{"compound": "ordered HgS0.75Se0.25", "space_group": "I4/mmm", "system": "in the unit cell of Cd4S3Se", "method": "DFT-r2SCAN", "min. optical phonon freq. at Γ (imag. as negative) [cm^-1]": 41.61}
{"compound": "MgInBr2Cl", "space_group": "P4/mmm", "system": "+1% uniaxial strain along [110]", "method": "DFT (LDA)", "min. optical phonon freq. at Γ (imag. as negative) [cm^-1]": -37.91}
{"compound": "NiRuW2", "space_group": "Pmm2", "system": "-1% strain applied along the [001] axis", "method": "DFT-r2SCAN", "min. optical phonon freq. at Γ (imag. as negative) [cm^-1]": 68.40}
{"compound": "MgMoCl6", "space_group": "R-3", "method": "DFT-PBEsol", "min. optical phonon freq. at Γ (imag. as negative) [cm^-1]": 98.95}
{"compound": "Ir2PdSi2", "space_group": "P4/mbm", "method": "SevenNet-0 (machine-learned potential)", "min. optical phonon freq. at Γ (imag. as negative) [cm^-1]": 37.85}
{"compound": "BaLa2O3", "space_group": "P-3m1", "method": "MACE-MPA-0 (machine-learned potential)", "min. optical phonon freq. at Γ (imag. as negative) [cm^-1]": 69.00}
{"compound": "NbNi5", "space_group": "F-43m", "method": "DFT-HSE06", "min. optical phonon freq. at Γ (imag. as negative) [cm^-1]": 112.3}
{"compound": "Sn2Si3", "space_group": "Imm2", "system": "at 4.5 GPa", "method": "DFT-r2SCAN", "min. optical phonon freq. at Γ (imag. as negative) [cm^-1]": 36.64}